Simulation summary

bare β-Si₃N₄ (0001) surface, surface N atom (bonded to 2 Si, and to Si of the adsorbate; 0.2 Å below the adsorbate-free surface's top heavy atom) beside reacted SiH2I2 (split into H2ISi (on N and Si) and I (on Si)), 0.67 nm⁻² coverage by r²SCAN ΔSCF on r²SCAN+rVV10 geometries (remark: its lab check passed, but had no case like this; the surface is metastable, as it has a lower form; other products may be lower) -> core-level N 1s binding energy (from the vacuum level of the adsorbate-free surface, calibrated to one measured line) 403.47 eV, core-level N 1s binding-energy shift (relative to the substrate's own line) 0.83 eV, initial-state part of the N 1s shift (relative to the substrate's own line) 0.87 eV, final-state (screening) part of the N 1s shift (relative to the substrate's own line) -0.04 eV
zirconium dioxide [Pca2₁, #29], zinc-for-zirconium substitution by DD-RSH-CAM -> distance from the Zn atom to its nearest neighbour, O (charge +2) 1.96 Å, displacement of the Zn atom from the lattice site (charge +2) 0.42 Å, distance from the Zn atom to its nearest neighbour, O (charge 0) 1.95 Å, displacement of the Zn atom from the lattice site (charge 0) 0.32 Å, distance from the Zn atom to its nearest neighbour, O (charge -2) 2.02 Å, displacement of the Zn atom from the lattice site (charge -2) 0.21 Å
hydroxylated (101) face of α-cristobalite SiO₂ with 4.9 OH nm⁻² present as single silanols, band of the rock of CH3 bonded to C (mixed with the C-C stretch of CH3 bonded to C; the 3rd highest in wavenumber of 3 such; 2 modes per cell) at the reacting site after the step O-SiMe3* + AlMe2(OiPr) → O-AlMe(OiPr)* + SiMe4 (earlier: SiMe3(NMe2) binds at O-H and loses NMe2 as HNMe2), supercell cross-section 1.6 nm² by GGA-PBEsol (remark: such values missed their lab check in r2SCAN+rVV10; the product may have lower forms) -> harmonic wavenumber (intensity-weighted mean) 892 cm-1
B-niobium(V) oxide [C2/c, #15], interstitial nickel by r²SCAN with HSE06 band edges (remark: a further charge may be stable; a lower state may be missing) -> highest stable charge 4 e, lowest stable charge 0.00 e
sapphire (aluminum oxide), interstitial nickel, overall spin moment 1 μB when the defect charge is -1, 0 μB when it is -2 by DD-r²SCAN (remark: one charge is never the lowest (negative U); such values missed their lab check) -> vertical photoionization energy (electron release from charge -2) 4.00 eV, vertical emission energy if radiative (hole capture at charge -2) 6.15 eV
α-gallium(III) nitride, iron-lithium pair (Fe_Ga–Liᵢ), charge +1, spin 5/2, about Cs symmetry, nucleus: Ga with 4 N at 1.94 to 1.95 Å, 3.19 Å from the atom with the most spin, mean of 2 alike, the lower in isotropic coupling's size of 2 such by DD-PBE0 on HSE06 geometries -> quadrupole coupling eQVzz/h of ⁶⁹Ga -4.96 MHz, net spin on the atom (in its Voronoi cell) 0.010 electrons
HfO₂(1̄11) (monoclinic, clean surface), O atom (bonded to C; one of 3 alike) of intact adsorbed dicobalt hexacarbonyl tert-butylacetylene, 0.76 nm⁻² coverage by r²SCAN on r²SCAN+rVV10 geometries (remark: at best metastable, as a reacted form is lower; less sure, as electrons probably drifted into a level that the hole pulls down) -> Bader charge of O (with the core hole, counting its charge) -0.74 e, adsorbate's gain of Bader electrons with the core hole (which overstates the charge transfer) 0.14
ML ZrSe₂ atop polar ML CuBiP₂Se₆, √3×√3/1×1 supercell, twist angle 30°, polar layer strained to match, its polarization pointing toward ZrSe₂, which is on its Cu side by r²SCAN+rVV10 (remark: not checked against measurements) -> valence band maximum relative to the vacuum above (at 0.50 of the way from Γ to M in the supercell's folded zone) -5.812 eV, share of the valence band maximum on layer 1 from the bottom 98 %, share of the valence band maximum on layer 2 from the bottom 2 %, conduction band minimum relative to the vacuum above (at M in the supercell's folded zone) -5.174 eV, share of the conduction band minimum on layer 1 from the bottom 1 %, share of the conduction band minimum on layer 2 from the bottom 99 %
zinc-blende indium(III) phosphide [F4̄3m, #216], nitrogen-vacancy pair (N_P–Va_P), charge +1, C1 symmetry, local vibrational mode: the highest of 3, mainly a stretch of In-N by r²SCAN (remark: the structure may be metastable in r2SCAN) -> share of the mode's kinetic energy (on the defect's N) 0.94, share of the mode's kinetic energy (on an In 2.17 Å from the defect's N) 0.04, angle of the motion from a ⟨111⟩ direction (for the defect's N) 22 degrees
AlEt3 adsorbed on bare AlN(10-10), coverage 1.08 per nm², intact by r²SCAN+rVV10 (remark: partly dissociated, with a bond stretched by over 18%; at best metastable, as a reacted form is lower in r2SCAN+rVV10) -> deformation energy of the surface 0.64 eV, deformation energy of the adsorbate 2.19 eV, interaction energy of the deformed adsorbate and surface -6.34 eV, nonlocal dispersion term of the adsorption energy -0.67 eV
adsorbed atomic Cl on Si-terminated, (112)-oriented tetragonal WSi₂ predosed with F to a coverage of 16.9 × 10¹⁴ atoms/cm², cell cross-section 1.24 nm^2 by rev-vdW-DF2 (remark: the surface itself rearranges; the layer rearranges into a higher form than its reference, and a lower one may exist; the layer has a lower arrangement that the search missed; may include a further rebuilding of the surface) -> net Bader charge on the adsorbate -0.66 e, work function change on adsorption -0.40 eV, highest harmonic wavenumber of the adsorbate 373 cm-1
solid In(C8H7F3NO2)3 (C8H7F3NO2 has SMILES Cc1nc(C=C([O-])C(F)(F)F)oc1C), molecular crystal, space group Pbca, 8 formula units per primitive cell, hypothetical packing copied from the Al analogue by r²SCAN-D4//rev-vdW-DF2 (remark: the same calculation in rev-vdW-DF2 missed its lab check on differences between like compounds) -> static sublimation energy (no vibrations) 160.6 kJ/mol, sublimation enthalpy at 298 K (estimated as the static energy minus 2RT) 155.6 kJ/mol, D4 dispersion part of the static sublimation energy 104.1 kJ/mol
amorphous InGaZnO4 (cooled at 3 K/ps), Ga atom (neighbours O at 1.77, 1.78 and 1.78 Å; nearest metal Ga at 3.05 Å; 2.4 Å from the defect) at an O vacancy (charge +2; the missing O was bonded to 1 In, 1 Ga and 1 Zn; nearest metals In at 2.1 Å, Ga at 2.4 Å, Zn at 2.7 Å, Ga at 3.6 Å and Ga at 3.7 Å) by LAK ΔSCF on r²SCAN geometries (remark: not checked against measurements; a learned potential made the glass; includes a lasting rearrangement of the glass; without the cell's charged background, about 0.2 eV higher per unit of positive charge) -> core-level Ga 2p binding-energy shift (relative to its element's mean in the defect-free film) 1.53 eV
corundum-type gallium(III) oxide, sulfur-for-oxygen substitution, 1e20 neutral defects per cm³ at 300 K, in the relaxation time approximation by r²SCAN + T-matrix and Boltzmann transport (remark: this method missed its lab check) -> phonon frequency (below which 50% of the heat is carried) 2.5 THz, phonon mean free path (below which 50% of the heat is carried) 69 nm
oxygen vacancy (V_O) close to the interface between amorphous ZrO₂ and amorphous Al₂O₃, 0.6 Å into the amorphous ZrO2 from interface 1, total charge 0, reaction: the O vacancy + H2 → 2 H on its cations by HISS + transition-state theory with a kT/h prefactor (remark: one path at one site in one model; the H2 is bound to the site; an end point may not be fully relaxed; more than one step, with one saddle converged; not checked against measurements) -> log10 of the zero-point-corrected reverse rate per second (at 125 °C) -3.3, log10 of the zero-point-corrected reverse rate per second (at 400 °C) 3.5
Al₇BN₈ [Cm, #8], interstitial tungsten, atomically ordered alloy by G0W0@r²SCAN + r²SCAN relaxation energies (remark: a lower state may be missing; spin-orbit coupling matters here, and is left out; less sure for a partly filled d or f shell; the host's gap may be too narrow; not converged with the cell's size; not checked against measurements) -> transition level above valence band (+1/0) 2.64 eV, transition level above valence band (0/-1) 4.78 eV
amorphous In-Ga-Zn oxide (In:Ga:Zn = 3:2:1), O atom (bonded to 3 In and 1 Ga; 3.45 Å from the defect) at interstitial H (charge +1; as a hydroxyl; nearest metals Ga at 2.4 Å, In at 2.6 Å, Ga at 2.7 Å, Ga at 2.7 Å and In at 3.2 Å) by r²SCAN (remark: such values missed their lab check; a learned potential made the glass) -> quadrupole coupling C_Q of ¹⁷O 2.81 MHz, field-gradient asymmetry η 0.69
Ti(CH₃)Cl₃/Al-terminated Al₃Ti(110) with an H precoverage of 17.1 nm⁻², cell cross-section 1.4 nm^2 by r²SCAN+rVV10//rev-vdW-DF2 (remark: the same calculation in rev-vdW-DF2 missed its lab check on clean surfaces; the search may have missed a lower arrangement of the layer) -> adsorption energy (negative if bound) -1.09 eV
SiO₂ on polar-face GaN, Si atom (bonded to 3 O at 1.63 to 1.65 Å and 1 Si at 2.36 Å; 1.5 Å from the defect's centre; 4.3 Å into the amorphous SiO2 from the interface at the N face (000-1) of GaN) at an O vacancy (charge 0; 4.1 Å into the amorphous SiO2 from the interface at the N face (000-1) of GaN) in a stack by r²SCAN ΔSCF on HSE06 geometries (remark: atoms' shifts narrowly missed their lab check; one small model of the interface; the frozen core made Si's shifts 12% too large in test molecules) -> core-level Si 2p binding-energy shift (relative to the mean line inside the amorphous SiO2 without the defect) -0.89 eV
amorphous In-Zn-O with In:Zn = 2:1, O atom (bonded to 2 In and 2 Zn; 3.52 Å from the defect) at an O vacancy (charge 0; the missing O was bonded to 2 In and 1 Zn; nearest metals In at 1.5 Å, In at 1.9 Å, Zn at 2.1 Å, Zn at 3.6 Å and In at 3.6 Å) by HSE06 on r²SCAN geometries (remark: such values missed their lab check; a learned potential made the glass; includes a lasting rearrangement of the glass) -> quadrupole coupling C_Q of ¹⁷O 3.73 MHz
the reaction CHCHCCHCCH* → CHCCHCCHC* + H* on Rh(100) by rev-vdW-DF2 (remark: this method missed its lab check) -> activation barrier from the adsorbed reactant 0.67 eV
the reaction CF3C(O)CO* → CC(CF3)O* + O* on Ir(100) by RPBE//rev-vdW-DF2 -> activation barrier from the adsorbed reactant 1.06 eV
bare (111)-oriented platinum surface, ordered monolayer of the carboxylic acid C12H25NO2 (R-COOH → RCOO* + ½ H2, R = 11-aminoundecyl), coverage 4.28 molecules nm⁻², 2 per surface cell by BEEF-vdW on rev-vdW-DF2 geometries (remark: not checked against measurements) -> reaction energy per molecule (from the uncoated surface and the gas, negative if favourable) -0.51 eV, work function of the uncoated surface 5.92 eV
gas-phase silylation Ni(tmeda)Cl2 + SiH4 → Ni(tmeda)(SiH3)Cl + HCl, tmeda: tetramethylethylenediamine by PBE0-D3(BJ)//ωB97X-D3(BJ) (remark: not checked against measurements) -> activation enthalpy at 298 K (from separated reactants, singlet path) 136.1 kJ/mol
single Rh adatom at a close-packed step on vicinal Ni(100) by transition-state theory on RPBE (remark: the same calculation in r2SCAN+rVV10 missed its lab check on barriers) -> rate per path of hopping along the step's foot (25 °C) 100000 s⁻¹, rate per path of hopping along the step's foot (100 °C) 3.3e+06 s⁻¹, rate per path of hopping along the step's foot (250 °C) 1.8e+08 s⁻¹, rate per path of hopping along the step's foot (400 °C) 1.6e+09 s⁻¹
Σ59 (553)[1-10] symmetric tilt grain boundary in fcc Cu, loaded normal to the GB at 0 K, lateral dimensions fixed, 50-site bicrystal, minimum width 2.5 Å, GB spacing 12 Å, 450 eV cutoff, strain relative to the clean bicrystal length, tension positive by r²SCAN (remark: not fully relaxed; a rearranged structure's, as it has already given way in part) -> normal stress (at 15% strain) 8.7 GPa
reaction Cu(hfac)(cod)(g) + 3/2 [AlCl3]2(g) + 7/2 H2(g) → CuAl2(s) + Al(hfac)Cl2(g) + cod(g) + 7 HCl(g), cod: 1,5-cyclooctadiene, hfac: hexafluoroacetylacetonate by ωB97M(2) with measured sublimation enthalpies and rev-vdW-DF2's formation energy of the solid (remark: the same calculation in ωB97M-V missed its lab check) -> reaction enthalpy at 298 K 7.08 eV
reaction Mo(CH₃NCH₂)* → Mo* + CH₃NCH₂* on Si-terminated Mo₅Si₃(110) by harmonic transition-state theory on r²SCAN+rVV10//rev-vdW-DF2 (remark: the same calculation in rev-vdW-DF2 missed its lab check on barriers) -> log10 of the forward rate constant in s⁻¹ (200 °C) -3.7, log10 of the forward rate constant in s⁻¹ (300 °C) -0.8, log10 of the forward rate constant in s⁻¹ (400 °C) 1.3, log10 of the backward rate constant in s⁻¹ (300 °C, per site at unit coverages) -0.5
the aqueous cleavage of the Al-O bond of AlCl2(H2O)-OAl(OH)2(H2O) (a cluster model of Al2O3) by HF, 3 further explicit waters, etchant at 1 mol/L, a path on which the metal first binds the new group by LC-ωPBE-D3(BJ)/SMD//B3LYP-D4 (remark: this method missed its lab check; the change with temperature is unreliable; the metal has fewer neighbors than in many solids, so may react far more easily than its film; the metal may hold too few waters; ωB97M-V's barriers on metals are below measured ones; forms with a further bridge, which can be much lower, were left out) -> log10 of the Eyring rate per bond in s⁻¹ (80 °C, 1 mol/L of etchant) 6.6
cobalt [Fm3̄m, #225], tin as a solute on the (111) face, Sn substituting for a mid-terrace surface Co atom on unreconstructed vicinal (332), close-packed B-type steps (triangular microfacet), terrace width 11.3 Å, one Sn per 7.3 Å of step by GGA-PBEsol (remark: converged only to about 0.04 eV) -> change in the work function from the clean surface's -0.14 eV
silicon [Fd3̄m, #227], interstitial Ni at the perfect screw dislocation, Burgers vector 1/2⟨110⟩, line along ⟨110⟩, core structure: glide set, reconstructed with a double period, one defect per 15.4 Å of line by r²SCAN (remark: this method missed its lab check) -> binding energy to the dislocation (positive if they attract, charge 0) 0.72 eV
SiH₃(ads) on Ru(101̄5) with an initial acetylacetonate coverage of 1.8 per nm², 1.69 nm² cell, acac: acetylacetonate by rev-vdW-DF2 -> net Bader charge on the adsorbate 0.10 e, work function change on adsorption 0.32 eV, highest harmonic wavenumber of the adsorbate 2101 cm-1